DFT-LDA predicts that a sheet of monoclinic HfSnS4 (P21/m, monoclinic) (layer count 2) has an electron affinity χ of 5.6 eV.
r²SCAN predicts that a (100)-oriented surface of tetragonal CaMgCu (P4/nmm, tetragonal) (8.5 Å thick film) has a mean nearest-neighbour (NN) spacing of 2.784 Å, an extent of the slab's atomic coordinates along the surface normal of 6.627 Å and a shortest interatomic contact of 2.594 Å.
r²SCAN gives rhombohedral Pd3B2 (R-3c, rhombohedral) a bulk modulus B of 192 GPa.
r²SCAN gives Sn substituting for Al in SrGaAlS4 (P4/nbm) (1 in 4) a lattice parameter a of 7.480 Å, a cell parameter along the c axis of 6.051 Å, a ⟨d_NN⟩ (dopant site, 4-fold coordination) of 2.542 Å and a relative change in volume per atom of 1.577 %.